Calculated properties

monoclinic HfO2, Sc_Hf-Sc_Hf, defect charge -1, electron spin 1/2, point symmetry ~C1; HSE06 (remark: this charge is never the stable one); net spin on all the Hf atoms -0.01 electrons; net spin on all the O atoms 1.03 electrons; net spin on all the Sc atoms -0.02 electrons